DFT results

Compound, Symmetry, Functional, Remark, ΔE_f [eV atom⁻¹]
tetragonal W5Cu, No. 123, DFT-LDA, -, 0.2
Ti6PtAu, Pm-3, DFT-LDA, doubtful: it includes the strain energy of another functional's geometry, -0.5